DFT results

Calculations on the (11-20) surface of Pb4SnS4Te (R3m) (8.5 Å film) with rSCAN yield an IP of 4.58 eV.

Calculations on the Li2TiO3(010) surface (C2/c, no. 15) (8.6 Å film) with HSEsol yield an IP of 7.49 eV.

Calculations on the AlGa2N3(100) surface (Cmc21, no. 36) (4.7 Å film) with PBEsol yield an IP of 5.60 eV.

Calculations on a freestanding sheet of AuInTe2 (Pccm, no. 49) (1 layer) with TASK yield an IP of 5.85 eV.

Calculations on the Ba2AuP(11-20) surface (R-3m, no. 166) (13.9 Å film) with r²SCAN yield an IP of 3.23 eV.

With r²SCAN, we obtain for the CdZn2STe2(11-20) surface (P3m1, no. 156) (4.2 Å film) an IP of 5.79 eV.

With BLYP+D3, we obtain for the CdZn2S3(10-10) surface (P31m, no. 157) (11.7 Å film) an IP of 5.53 eV.

Calculations on the YLuO3(11-20) surface (R3c, no. 161) (11.4 Å film) with PBEsol yield an IP of 5.60 eV.

With HISS, we obtain for the (100) surface of MgZnO2 (P-4m2) (8.1 Å film) an IP of 7.13 eV.

Calculations on the In2Ga2AlN5(100) surface (C2, no. 5) (14.8 Å film) with PBEsol yield an IP of 5.33 eV.

Calculations on the CdHg2Se2Te(110) surface (Cmc21, no. 36) (6.6 Å film) with r²SCAN yield an IP of 5.66 eV.

Calculations on the (100) surface of BaBiS2F (P4/nmm) (10.3 Å film) with r²SCAN yield an IP of 4.50 eV.